{"compound": "Li2SrPbO4", "space_group": "#121", "method": "DFT (r2SCAN)", "Sr NQCC (absolute value) [MHz]": 8.44, "highest nuclear quadrupole resonance frequency of strontium [MHz]": 1.41, "electric field gradient V_zz at Pb [×10²¹ V/m²]": -0.55, "EFG asymmetry parameter η at the Pb site": 0.00, "electric field gradient V_zz at O [×10²¹ V/m²]": 11.4, "EFG asymmetry parameter η at the O site": 0.04}
{"compound": "calcium metatantalate", "space_group": "#136", "method": "DFT (r2SCAN)", "Ta NQCC (absolute value) [MHz]": 407, "highest nuclear quadrupole resonance frequency of tantalum [MHz]": 79.0}